Calculated properties

r²SCAN+rVV10 predicts that Ti2Co2SbAs in P-4m2, No. 115 has an alloy formation enthalpy from the F-43m parent compounds TiCoSb and TiCoAs of 35.26 meV/atom.